[r²SCAN+U] V2FeK3O8 (space group No. 164): effective valence band density of states (300 K) = 3.1e+20 per cm³, energy separation to the next valence band of the same spin = 0.00 eV, splitting between the highest spin-up and highest spin-down valence states = 0.09 eV
[DFT-r2SCAN] CuNpF6 (space group P-1): effective valence band density of states (300 K) = 2.5e+20 per cm³, energy separation to the next valence band of the same spin = 0.08 eV, splitting between the highest spin-up and highest spin-down valence states = 1.26 eV
[r²SCAN+U] Co2MgSbO6 (space group No. 146): effective valence band density of states (300 K) = 4.3e+20 per cm³, energy separation to the next valence band of the same spin = 0.18 eV, splitting between the highest spin-up and highest spin-down valence states = 0.13 eV
[DFT-r2SCAN] V4AmY3O16 (space group No. 21): effective valence band density of states (300 K) = 1.3e+21 per cm³, energy separation to the next valence band of the same spin = 0.09 eV, splitting between the highest spin-up and highest spin-down valence states = 2.14 eV
[r²SCAN+U] V16Bi3O32 (space group No. 1): effective valence band density of states (300 K) = 6.2e+20 per cm³, energy separation to the next valence band of the same spin = 0.00 eV, splitting between the highest spin-up and highest spin-down valence states = 1.63 eV
[r²SCAN+U] VFeZnO4 (space group No. 12): effective valence band density of states (300 K) = 7.7e+19 per cm³, energy separation to the next valence band of the same spin = 0.03 eV, splitting between the highest spin-up and highest spin-down valence states = 1.24 eV
[DFT-r2SCAN] CuEu2Ge4O12 (space group No. 2): effective valence band density of states (300 K) = 2.5e+20 per cm³, energy separation to the next valence band of the same spin = 0.23 eV, splitting between the highest spin-up and highest spin-down valence states = 0.33 eV
[r²SCAN+U] V4MnNiO12 (space group No. 5): effective valence band density of states (300 K) = 1.1e+21 per cm³, energy separation to the next valence band of the same spin = 0.09 eV, splitting between the highest spin-up and highest spin-down valence states = 1.29 eV
[DFT-r2SCAN] Hf4EuLa3O14 (space group No. 166): effective valence band density of states (300 K) = 3.6e+20 per cm³, energy separation to the next valence band of the same spin = 0.02 eV, splitting between the highest spin-up and highest spin-down valence states = 0.13 eV
[r²SCAN+rVV10] AmNaRb2Br6 (space group No. 225): effective valence band density of states (300 K) = 5.4e+20 per cm³, energy separation to the next valence band of the same spin = 0.00 eV, splitting between the highest spin-up and highest spin-down valence states = 0.99 eV
[r²SCAN+U] Nd2CoS2O14Te2 (space group No. 2): effective valence band density of states (300 K) = 5e+20 per cm³, energy separation to the next valence band of the same spin = 0.06 eV, splitting between the highest spin-up and highest spin-down valence states = 0.09 eV
[DFT-r2SCAN] AmK4O4 (space group No. 12): effective valence band density of states (300 K) = 1.4e+20 per cm³, energy separation to the next valence band of the same spin = 0.88 eV, splitting between the highest spin-up and highest spin-down valence states = 1.86 eV
[r²SCAN+U] Sr2VO(PO4)2 (space group Cc): effective valence band density of states (300 K) = 6.9e+20 per cm³, energy separation to the next valence band of the same spin = 0.02 eV, splitting between the highest spin-up and highest spin-down valence states = 0.96 eV
[r²SCAN+U] ZnNiMnO4 (space group P4122): effective valence band density of states (300 K) = 1.5e+20 per cm³, energy separation to the next valence band of the same spin = 0.00 eV, splitting between the highest spin-up and highest spin-down valence states = 0.55 eV
[r²SCAN+U] La4Co3MnO12 (space group P-1): effective valence band density of states (300 K) = 1.4e+19 per cm³, energy separation to the next valence band of the same spin = 0.01 eV, splitting between the highest spin-up and highest spin-down valence states = 0.33 eV
[r²SCAN+U] CaCo2(PO4)2 (space group P-1): effective valence band density of states (300 K) = 1.2e+21 per cm³, energy separation to the next valence band of the same spin = 0.00 eV, splitting between the highest spin-up and highest spin-down valence states = 0.24 eV